First-principles data

Compound	Symmetry	Case	Method	Remark	Result
HgRhF$_6$	R$\bar{3}$	neutral native Rh interstitial (Rh$_\text{i}$), 32-atom cell, μ$_i$ = μ$_i$(pure element)	LDA	doubtful: it includes the strain energy of another functional's geometry	formation enthalpy -0.6 eV
Ga$_2$TeS	C2/m	sheet, 1L nanosheet	LDA	doubtful: it includes the strain energy of another functional's geometry	heat of formation -0.4 eV per atom
La$_2$Pt$_2$SiGe$_3$	Amm2	-	BEEF-vdW	-	mean density of states in a window of roughly ±0.4 eV centred on E$_F$ 0.413 states/eV per atom
NbVO$_5$	P2$_1$/m	-	HSE	-	volume per atom 13 Å^3/atom
SrI2-type EuI$_2$	-	neutral I vacancy (VI) (3-fold site), 24-atom host supercell, I-rich regime	GGA-PBEsol	-	formation enthalpy 3.6 eV
Mn$_2$Fe$_3$Ni$_3$	P4mm	neutral Ni vacancy (VNi) (next to 4 Fe, 4 Mn and 4 Ni), calculated in a cell of 32 atoms	GGA-PBEsol	doubtful: a reported test of magnetic order or of stability may not show what is said of it	total spin magnetic moment of the cell 4.642 μB; largest on-site spin moment 2.863 μB
2H-AgNiO2	P63/mmc	neutral O vacancy, 32-atom cell, from the pure elements	GGA-PBEsol	doubtful: the cell isn't fully relaxed	formation enthalpy 2.0 eV
CoNi$_5$(11$\bar{2}$0) surface	P$\bar{6}$m2	thickness t = 3.7 Å	GGA-PBEsol	-	work function Φ 4.6 eV
RbSc$_5$Te$_4$Se$_4$	Cm	-	SOGGA	doubtful	m$_e$* 0.52 mₑ
OsBiSe	P21/c	(010) surface, 12.8 Å film	HSE	-	ionisation energy 4.8 eV
D019 Ti$_3$Sn	P6$_3$/mmc	Al replacing Sn (AlSn), 1 out of 6	LDA	doubtful: it includes the strain energy of another functional's geometry	energy of substitution 0.3 eV
PdPb$_2$	-	(100) film, with a thickness of about 14 Å	TM	-	calculated band-gap energy 0.0 eV